First-principles data

formula, symmetry, system, theory, remark, result, observed
intermetallic ScTiHf2Pd12, "I4/mmm, no. 139", -, DFT-r2SCAN, -, atomic volume 15.5 Å3/atom, -
BeZnTeS, "Cm, no. 8", -, evGW0@r2SCAN, -, calculated band-gap energy 2.75 eV, -
monoclinic La2SiO5, -, -, r2SCAN+rVV10, -, enthalpy of formation -3.65 eV per atom, -
TiSiO4, Pmmm, -, DFT-r2SCAN, -, atomic volume 9.2 Å3/atom, -
intermetallic SrPd4Bi2, -, "slab cut parallel to the (001) plane, ~11 Å thick, indexed on the ordered crystal's axes, outermost Bi replaced by Sn", HSE03, -, calculated band-gap energy 0.00 eV, -
intermetallic Ni3AgCu4, "Pmm2, no. 25", -, optPBE-vdW, -, atomic volume 12.4 Å3/atom, -
Pt4SSe4Te3, "Pm, no. 6", "point defect v_Pt× (site 4 of 4), cell size N_atoms = 24", r2SCAN+rVV10, -, average nearest-neighbor outward relaxation at the defect site -0.033 Å; maximum atomic displacement in the host lattice 0.466 Å, -
intermetallic Ti2AgAl3, "R-3m, no. 166", -, DFT-r2SCAN, -, DOS near EF (about ±0.4 eV) 0.522 states/eV per atom; spin polarization near the Fermi level -34.49 %, -
yttrium titanium nitride Y5TiN6, "C2/m, no. 12", "point defect P_N (site 1 of 2), 1 of 18 replaced", DFT-PBEsol, -, DOS near EF (about ±0.4 eV) 0.163 states/eV per atom, -
intermetallic Pt2Pd8Sn, "C2/m, no. 12", -, DFT-PBEsol, -, θD from elastic constants 281.9 K, -
FeB2O4, "C2/c, no. 15", -, DFT-PBEsol, not the ground state, DOS near EF (about ±0.4 eV) 0.128 states/eV per atom; spin polarization near the Fermi level -97.60 %; maximum local spin moment 3.509 μB, -
HfCrSi, Pnma, -, DFT-r2SCAN, -, DOS near EF (about ±0.4 eV) 0.556 states/eV per atom, -
intermetallic Ag4CuZn5, "P4/mmm, no. 123", -, DFT-r2SCAN, -, unit-cell parameter a 2.988 Å; lattice parameter c 16.68 Å; volumetric mass density 9.165 g/cc; mean nearest-neighbour (NN) spacing 2.673 Å; closest atom–atom distance 2.537 Å, -
InGa7N7As, "Pm, no. 6", "point defect v_N× (site 3 of 7), 32-atom supercell, elemental reference states", r2SCAN+SOC, doubtful: it includes the strain energy of another functional's geometry, ΔEf 1.92 eV, -
Sc4PdNi3, R-3m, "(10-10) surface, 3.9 Å film", HSEsol, -, DOS near EF (about ±0.2 eV) 0.527 states/eV per atom, -
NbTi5C6, P2/m, "neutral Nb-on-Ti antisite (site 2 of 3), 24-atom cell, from the pure elements", DFT-r2SCAN, -, ΔEf 0.58 eV, -
Pt5Se9Te, "P1, no. 1", "point defect Bi_Pt (site 5 of 5), 1 of 10 replaced", r2SCAN+rVV10, -, substitution energy 1.46 eV, -
strontium tin oxide Sr3Sn2O7, "Cmcm, no. 63", "point defect Bi_Sr (5-fold site), 1 of 6 replaced", MACE-MPA-0 (machine-learned potential), -, substitution energy 4.90 eV, -
lutetium tungsten oxide Lu2W3O12, "C2/c, no. 15", -, DFT (LDA), doubtful: it includes the strain energy of another functional's geometry, enthalpy of formation -2.96 eV per atom, -
MgLu2TiO6, P21/c, "(010) surface, 5.5 Å film", HSE03, -, E_vac − E_VBM 6.60 eV, -
magnesium zinc telluride MgZn5Te6, "P3m1, no. 156", "point defect Au_Zn (site 2 of 5), 1 of 15 replaced", DFT-PBEsol, doubtful, cell spin magnetic moment 0.208 μB; maximum local spin moment 0.028 μB, -
intermetallic Co2In3, "P-3m1, no. 164", "point defect v_In× (11-fold site), cell size N_atoms = 30", DFT-HSE06, doubtful, cell spin magnetic moment 19.19 μB, -
barium zirconium titanium oxide Ba3ZrTi2O9, "P-3m1, no. 164", -, DFT-HSE06, -, calculated largest energy gap near the Fermi level 3.601 eV; calculated gap between the highest occupied and lowest unoccupied levels 3.601 eV, -
bct Sn, I4/mmm, "(001) surface, 11.8 Å film", MGGAC, -, work function 4.54 eV, "Sn (I41/amd): work function = 4.39 eV (approximate, photoelectric threshold)"